{"compound": "Ti₅Ir₃", "space_group": "P6₃/mcm, No. 193", "method": "r2SCAN", "volume magnetization μ0M [T]": 0.054, "spin polarisation at the Fermi level [%]": -4}
{"compound": "ErZn₂", "space_group": "Imma, No. 74", "method": "r2SCAN", "stiffness coefficient c11 [GPa]": 163, "stiffness coefficient c12 [GPa]": 37.7, "stiffness coefficient c13 [GPa]": 49.8, "stiffness coefficient c22 [GPa]": 133, "stiffness coefficient c23 [GPa]": 50.3, "stiffness coefficient c33 [GPa]": 128}
{"compound": "CsSrMnCl₆", "space_group": "C2, No. 5", "method": "r2SCAN+U+rVV10", "net magnetization [μ_B/atom]": 0.44}
{"compound": "TaNb₂B₄", "space_group": "Immm, No. 71", "method": "r2SCAN", "volume [Å^3/atom]": 10.4}